Computed values

1. Σ3 (111)[1-10] symmetric tilt CSL boundary in CsCl-type RuAl with Ru substituted by Sn, 0.62 nm² per solute atom: DFT (PBEsol) (remark: not checked against measurements) segregation energy from a substitutional site in bulk RuAl (negative if bound) (most stable site) -0.16 eV